{"compound": "thermal ALD of Mo on Mo(321) from MoO2Br2, then O2, then H2", "system": "doses: 10 Pa for 2 s then 100 Pa for 10 s then 100 Pa for 10 s, with 5 s purges", "method": "a mean-field microkinetic model on rev-vdW-DF2 (worse than guessing on published processes)", "remark": "this model missed its lab check; every site acts as a step edge in the model; saturation is unsure, as dense layers rebuild the surface; no growth of Mo, with solid MoO2 favoured; that may be false, as this functional puts deposition too far uphill", "net growth per cycle (GPC) of Mo at 100 °C [atoms/nm²]": 0.00, "net growth per cycle (GPC) of Mo at 200 °C [atoms/nm²]": 0.00, "net growth per cycle (GPC) of Mo at 300 °C [atoms/nm²]": 0.00, "net growth per cycle (GPC) of Mo at 400 °C [atoms/nm²]": 0.00}
{"compound": "thermal ALD of MoSi2 on Si-terminated tetragonal MoSi2(112) from Mo(N(CH3)2)4, then SiHCl3, then H2", "system": "doses: 10 Pa for 2 s then 100 Pa for 10 s then 100 Pa for 10 s, with 5 s purges", "method": "a mean-field microkinetic model on RPBE//rev-vdW-DF2 (worse than guessing on published processes)", "remark": "this model missed its lab check; growth from the precursor alone may be false; the model has no sink for the precursor's carbon, so any that stays limits growth; no growth of MoSi2; that may be false, as this functional puts deposition too far uphill", "net growth per cycle (GPC) of Mo at 400 °C [atoms/nm²]": 0.00, "net growth per cycle (GPC) of Si at 400 °C [atoms/nm²]": 0.00}